VASP (PBE-MBD) gives the system SiH3(CN) a U_latt of 64.9 kJ/mol, a volume occupied by one mole of 46.4 cm³/mol and a density of 1.23 g/cm³.
Quantum ESPRESSO (B86bPBE-XDM) gives the system CH2FCl a U_latt of 33.7 kJ/mol, a volume occupied by one mole of 40.6 cm³/mol and a density of 1.69 g/cm³.
r²SCAN-D4 gives the system CH2BrI a U_latt of 53.9 kJ/mol.
Our DFT code (rVV10) predicts that CI2(CN)2 has a U_latt of 112 kJ/mol and a volume occupied by one mole of 95.6 cm³/mol.
VASP (vdW-DF2) predicts that CH3(CN) has a U_latt of 56.8 kJ/mol, a volume occupied by one mole of 38.1 cm³/mol and a density of 1.08 g/cm³.
Our DFT code (PBE-D3) predicts that the system CH3F has a U_latt of 24.8 kJ/mol, a volume occupied by one mole of 27.7 cm³/mol and a density of 1.23 g/cm³.
Our DFT code (rVV10) gives the system CH3Cl a U_latt of 40.7 kJ/mol, a volume occupied by one mole of 33.9 cm³/mol and a density of 1.49 g/cm³.
Our DFT code (PBE-D3) predicts that the system SiF2Cl2 has a U_latt of 37.2 kJ/mol, a volume occupied by one mole of 68.3 cm³/mol and a density of 2.00 g/cm³.
r²SCAN-D4 gives the system CH2(CN)2 a U_latt of 80.0 kJ/mol, a volume occupied by one mole of 52.8 cm³/mol and a density of 1.25 g/cm³.
r²SCAN-D4 predicts that the system CFBr3 has a U_latt of 47.8 kJ/mol, a volume occupied by one mole of 79.8 cm³/mol and a density of 3.39 g/cm³.
r²SCAN-D4 gives the system CH2ClI a U_latt of 50.2 kJ/mol.
Quantum ESPRESSO (B86bPBE-XDM) predicts that the system CH2Br2 has a U_latt of 48.1 kJ/mol.
VASP (PBE-TS) gives the system CHClI2 a U_latt of 65.1 kJ/mol and a volume occupied by one mole of 85.7 cm³/mol.
r²SCAN-D4 predicts that the system CHCl2I has a U_latt of 51.8 kJ/mol, a volume occupied by one mole of 71.6 cm³/mol and a density of 2.94 g/cm³.
Our DFT code (PBE-D3) gives the system CHBr2(CN) a U_latt of 64.8 kJ/mol and a volume occupied by one mole of 74.5 cm³/mol.
VASP (vdW-DF2) gives the system SiHFBr2 a U_latt of 54.1 kJ/mol, a volume occupied by one mole of 75.6 cm³/mol and a density of 2.75 g/cm³.
VASP (PBE-TS) gives SnHBr2(CH3) a U_latt of 69.0 kJ/mol and a volume occupied by one mole of 94.4 cm³/mol.
Quantum ESPRESSO (B86bPBE-XDM) predicts that SnH2I(CH3) has a U_latt of 68.8 kJ/mol, a volume occupied by one mole of 75.3 cm³/mol and a density of 3.49 g/cm³.